We ran DFT-LDA on 1L MgCl2 on 1L SnS2 with parallel alignment and AbC-AbC stacking order (stacking notation starts at the bottom, capitals mark anions, common in-plane lattice imposed on the layers) (remark: not checked against measurements) and found that its E_VBM − E_vac (top side) is -6.697 eV and its EC − E_vac,top is -5.227 eV.